| Formula | Space group | System | Theory | Remark | Result |
|---|---|---|---|---|---|
| Ba4Se3S | R-3m | holes | r2SCAN + spin-orbit coupling | - | Seebeck coefficient S at T = 300 K and doping concentration 1e+18 cm⁻³ 538 μV/K; Seebeck coefficient S at T = 300 K and doping concentration 1e+19 cm⁻³ 343 μV/K; Seebeck coefficient S at T = 300 K and doping concentration 1e+20 cm⁻³ 167 μV/K; Seebeck coefficient S at T = 300 K and doping concentration 1e+21 cm⁻³ 82 μV/K |
| O7 Sb2 Sr2 | Imma | electrons in the conduction band | r2SCAN + spin-orbit coupling | - | Seebeck coefficient S at T = 300 K and doping concentration 1e+18 cm⁻³ -354 μV/K; Seebeck coefficient S at T = 300 K and doping concentration 1e+19 cm⁻³ -169 μV/K; Seebeck coefficient S at T = 300 K and doping concentration 1e+20 cm⁻³ -48 μV/K |
| Ca2P2S6 | P21/c | holes | HSE06 + spin-orbit coupling | - | Seebeck coefficient S at T = 300 K and doping concentration 1e+18 cm⁻³ 691 μV/K; Seebeck coefficient S at T = 300 K and doping concentration 1e+19 cm⁻³ 493 μV/K; Seebeck coefficient S at T = 300 K and doping concentration 1e+20 cm⁻³ 297 μV/K; Seebeck coefficient S at T = 300 K and doping concentration 1e+21 cm⁻³ 118 μV/K |
| F3 O1 Sb1 | P-1 | hole-type charge carriers | r2SCAN + spin-orbit coupling | The holes are so heavy that they may hop rather than move in bands, which the calculation assumes | Seebeck coefficient S at T = 300 K and doping concentration 1e+18 cm⁻³ 751 μV/K; Seebeck coefficient S at T = 300 K and doping concentration 1e+19 cm⁻³ 553 μV/K; Seebeck coefficient S at T = 300 K and doping concentration 1e+20 cm⁻³ 354 μV/K; Seebeck coefficient S at T = 300 K and doping concentration 1e+21 cm⁻³ 157 μV/K |
| Mo2 S4 Se2 W1 | P3m1 | hole-type charge carriers | HSE06 + spin-orbit coupling | - | Seebeck coefficient S at T = 300 K and doping concentration 1e+18 cm⁻³ 504 μV/K; Seebeck coefficient S at T = 300 K and doping concentration 1e+19 cm⁻³ 307 μV/K; Seebeck coefficient S at T = 300 K and doping concentration 1e+20 cm⁻³ 130 μV/K; Seebeck coefficient S at T = 300 K and doping concentration 1e+21 cm⁻³ 42 μV/K |
| Ag2GaBS4 | I-4 | electrons | HSE06 + spin-orbit coupling | - | Seebeck coefficient S at T = 300 K and doping concentration 1e+18 cm⁻³ -303 μV/K; Seebeck coefficient S at T = 300 K and doping concentration 1e+19 cm⁻³ -128 μV/K; Seebeck coefficient S at T = 300 K and doping concentration 1e+20 cm⁻³ -34 μV/K |
| C40 CrSi2 | P6222 | holes | r2SCAN + spin-orbit coupling | The undoped crystal's own electrons and holes change the coefficient by 10 μV/K or more up to 10¹⁹ per cm³ at 600 K and up to 10²⁰ at 900 K, and the second set's often at heavier doping and lower temperature too. Those values hang on the gap, and on giving electrons and holes the same relaxation time. HSE06 gives these bands a gap of 1.37 eV | Seebeck coefficient S at T = 300 K and doping concentration 1e+18 cm⁻³ 608 μV/K; Seebeck coefficient S at T = 300 K and doping concentration 1e+19 cm⁻³ 410 μV/K; Seebeck coefficient S at T = 300 K and doping concentration 1e+20 cm⁻³ 219 μV/K; Seebeck coefficient S at T = 300 K and doping concentration 1e+21 cm⁻³ 89 μV/K |
| Ba1 S2 Sn1 | P2_1/c | hole-type charge carriers | r2SCAN + spin-orbit coupling | - | Seebeck coefficient S at T = 300 K and doping concentration 1e+18 cm⁻³ 478 μV/K; Seebeck coefficient S at T = 300 K and doping concentration 1e+19 cm⁻³ 284 μV/K; Seebeck coefficient S at T = 300 K and doping concentration 1e+20 cm⁻³ 124 μV/K; Seebeck coefficient S at T = 300 K and doping concentration 1e+21 cm⁻³ 51 μV/K |
| Cd3 Se1 Te2 | Cc | hole-type charge carriers | r2SCAN + spin-orbit coupling | The undoped crystal's own electrons and holes change the coefficient by 10 μV/K or more up to 10¹⁸ per cm³ at 900 K, and the second set's often at heavier doping and lower temperature too. Those values hang on the gap, and on giving electrons and holes the same relaxation time. r2SCAN usually makes a gap too narrow. HSE06 gives these bands a gap of 1.23 eV | Seebeck coefficient S at T = 300 K and doping concentration 1e+18 cm⁻³ 474 μV/K; Seebeck coefficient S at T = 300 K and doping concentration 1e+19 cm⁻³ 283 μV/K; Seebeck coefficient S at T = 300 K and doping concentration 1e+20 cm⁻³ 122 μV/K; Seebeck coefficient S at T = 300 K and doping concentration 1e+21 cm⁻³ 37 μV/K |
| Ca3 Hf1 N6 Zr2 | C2/m | hole-type charge carriers | r2SCAN + spin-orbit coupling | The undoped crystal's own electrons and holes change the coefficient by 10 μV/K or more up to 10¹⁸ per cm³ at 900 K, and the second set's often at heavier doping and lower temperature too. Those values hang on the gap, and on giving electrons and holes the same relaxation time. r2SCAN usually makes a gap too narrow. HSE06 gives these bands a gap of 1.38 eV | Seebeck coefficient S at T = 300 K and doping concentration 1e+18 cm⁻³ 450 μV/K; Seebeck coefficient S at T = 300 K and doping concentration 1e+19 cm⁻³ 262 μV/K; Seebeck coefficient S at T = 300 K and doping concentration 1e+20 cm⁻³ 112 μV/K; Seebeck coefficient S at T = 300 K and doping concentration 1e+21 cm⁻³ 38 μV/K |
| H1 La1 O1 | P4/nmm | electrons in the conduction band | r2SCAN + spin-orbit coupling | - | Seebeck coefficient S at T = 300 K and doping concentration 1e+18 cm⁻³ -442 μV/K; Seebeck coefficient S at T = 300 K and doping concentration 1e+19 cm⁻³ -249 μV/K; Seebeck coefficient S at T = 300 K and doping concentration 1e+20 cm⁻³ -91 μV/K; Seebeck coefficient S at T = 300 K and doping concentration 1e+21 cm⁻³ -44 μV/K |
| β-AgVO3 | Cm | holes | r2SCAN + spin-orbit coupling | The holes are so heavy that they may hop rather than move in bands, which the calculation assumes | Seebeck coefficient S at T = 300 K and doping concentration 1e+18 cm⁻³ 763 μV/K; Seebeck coefficient S at T = 300 K and doping concentration 1e+19 cm⁻³ 564 μV/K; Seebeck coefficient S at T = 300 K and doping concentration 1e+20 cm⁻³ 365 μV/K; Seebeck coefficient S at T = 300 K and doping concentration 1e+21 cm⁻³ 159 μV/K |
| F6 Hf1 Zn1 | Fm-3m | hole-type charge carriers | HSE06 + spin-orbit coupling | - | Seebeck coefficient S at T = 300 K and doping concentration 1e+18 cm⁻³ 716 μV/K; Seebeck coefficient S at T = 300 K and doping concentration 1e+19 cm⁻³ 518 μV/K; Seebeck coefficient S at T = 300 K and doping concentration 1e+20 cm⁻³ 326 μV/K; Seebeck coefficient S at T = 300 K and doping concentration 1e+21 cm⁻³ 152 μV/K |
| half-Heusler ScAuSn | F-43m | electrons | r2SCAN + spin-orbit coupling | The undoped crystal's own electrons and holes change the coefficient by 10 μV/K or more up to 10¹⁹ per cm³ at 300 K, up to 10²⁰ at 600 K and up to 10²⁰ at 900 K, and the second set's often at heavier doping and lower temperature too. Those values hang on the gap, and on giving electrons and holes the same relaxation time. r2SCAN usually makes a gap too narrow. HSE06 gives these bands a gap of 0.17 eV | Seebeck coefficient S at T = 300 K and doping concentration 1e+18 cm⁻³ -47 μV/K; Seebeck coefficient S at T = 300 K and doping concentration 1e+19 cm⁻³ -206 μV/K; Seebeck coefficient S at T = 300 K and doping concentration 1e+20 cm⁻³ -167 μV/K; Seebeck coefficient S at T = 300 K and doping concentration 1e+21 cm⁻³ -45 μV/K |
| As2 Ca3 O8 | R-3m | electrons in the conduction band | r2SCAN + spin-orbit coupling | - | Seebeck coefficient S at T = 300 K and doping concentration 1e+18 cm⁻³ -390 μV/K; Seebeck coefficient S at T = 300 K and doping concentration 1e+19 cm⁻³ -201 μV/K; Seebeck coefficient S at T = 300 K and doping concentration 1e+20 cm⁻³ -63 μV/K |
| half-Heusler ThNiSn | - | hole-type charge carriers | HSE06 + spin-orbit coupling | - | Seebeck coefficient S at T = 300 K and doping concentration 1e+18 cm⁻³ 291 μV/K; Seebeck coefficient S at T = 300 K and doping concentration 1e+19 cm⁻³ 219 μV/K; Seebeck coefficient S at T = 300 K and doping concentration 1e+20 cm⁻³ 80 μV/K; Seebeck coefficient S at T = 300 K and doping concentration 1e+21 cm⁻³ 45 μV/K |
| C12H2AgBr2N4 | P-1 | electrons in the conduction band | HSE06 + spin-orbit coupling | - | Seebeck coefficient S at T = 300 K and doping concentration 1e+18 cm⁻³ -621 μV/K; Seebeck coefficient S at T = 300 K and doping concentration 1e+19 cm⁻³ -423 μV/K; Seebeck coefficient S at T = 300 K and doping concentration 1e+20 cm⁻³ -229 μV/K; Seebeck coefficient S at T = 300 K and doping concentration 1e+21 cm⁻³ -47 μV/K |
| As3 Be2 P1 Si2 | C2 | hole-type charge carriers | r2SCAN + spin-orbit coupling | - | Seebeck coefficient S at T = 300 K and doping concentration 1e+18 cm⁻³ 456 μV/K; Seebeck coefficient S at T = 300 K and doping concentration 1e+19 cm⁻³ 268 μV/K; Seebeck coefficient S at T = 300 K and doping concentration 1e+20 cm⁻³ 121 μV/K; Seebeck coefficient S at T = 300 K and doping concentration 1e+21 cm⁻³ 42 μV/K |
| Cd1 Mg1 O2 | R-3m | hole-type charge carriers | r2SCAN + spin-orbit coupling | - | Seebeck coefficient S at T = 300 K and doping concentration 1e+18 cm⁻³ 790 μV/K; Seebeck coefficient S at T = 300 K and doping concentration 1e+19 cm⁻³ 592 μV/K; Seebeck coefficient S at T = 300 K and doping concentration 1e+20 cm⁻³ 394 μV/K; Seebeck coefficient S at T = 300 K and doping concentration 1e+21 cm⁻³ 200 μV/K |
| Bi1 Hf2 In1 Pd2 | I-42d | hole-type charge carriers | HSE06 + spin-orbit coupling | - | Seebeck coefficient S at T = 300 K and doping concentration 1e+18 cm⁻³ 572 μV/K; Seebeck coefficient S at T = 300 K and doping concentration 1e+19 cm⁻³ 374 μV/K; Seebeck coefficient S at T = 300 K and doping concentration 1e+20 cm⁻³ 183 μV/K; Seebeck coefficient S at T = 300 K and doping concentration 1e+21 cm⁻³ 50 μV/K |
| Cu3 S3 Sc1 | R-3 | electrons in the conduction band | r2SCAN + spin-orbit coupling | The undoped crystal's own electrons and holes change the coefficient by 10 μV/K or more up to 10¹⁸ per cm³ at 900 K, and the second set's often at heavier doping and lower temperature too. Those values hang on the gap, and on giving electrons and holes the same relaxation time. r2SCAN usually makes a gap too narrow. HSE06 gives these bands a gap of 1.95 eV | Seebeck coefficient S at T = 300 K and doping concentration 1e+18 cm⁻³ -630 μV/K; Seebeck coefficient S at T = 300 K and doping concentration 1e+19 cm⁻³ -432 μV/K; Seebeck coefficient S at T = 300 K and doping concentration 1e+20 cm⁻³ -239 μV/K; Seebeck coefficient S at T = 300 K and doping concentration 1e+21 cm⁻³ -81 μV/K |
| BaLaCuSe3 | Cmcm | electrons | r2SCAN + spin-orbit coupling | - | Seebeck coefficient S at T = 300 K and doping concentration 1e+18 cm⁻³ -444 μV/K; Seebeck coefficient S at T = 300 K and doping concentration 1e+19 cm⁻³ -250 μV/K; Seebeck coefficient S at T = 300 K and doping concentration 1e+20 cm⁻³ -90 μV/K; Seebeck coefficient S at T = 300 K and doping concentration 1e+21 cm⁻³ -21 μV/K |
| β-SnF2 | - | electrons in the conduction band | HSE06 + spin-orbit coupling | - | Seebeck coefficient S at T = 300 K and doping concentration 1e+18 cm⁻³ -541 μV/K; Seebeck coefficient S at T = 300 K and doping concentration 1e+19 cm⁻³ -344 μV/K; Seebeck coefficient S at T = 300 K and doping concentration 1e+20 cm⁻³ -165 μV/K; Seebeck coefficient S at T = 300 K and doping concentration 1e+21 cm⁻³ -56 μV/K |
| As2 Hf1 | Pnma | hole-type charge carriers | r2SCAN + spin-orbit coupling | The undoped crystal's own electrons and holes change the coefficient by 10 μV/K or more up to 10²⁰ per cm³ at 300 K, up to 10²⁰ at 600 K and up to 10²¹ at 900 K, and the second set's often at heavier doping and lower temperature too. Those values, of which some even have their sign reversed, hang on the overlap, and on giving electrons and holes the same relaxation time. r2SCAN can close a real gap | Seebeck coefficient S at T = 300 K and doping concentration 1e+18 cm⁻³ -12 μV/K; Seebeck coefficient S at T = 300 K and doping concentration 1e+19 cm⁻³ -12 μV/K; Seebeck coefficient S at T = 300 K and doping concentration 1e+20 cm⁻³ -6 μV/K; Seebeck coefficient S at T = 300 K and doping concentration 1e+21 cm⁻³ 18 μV/K |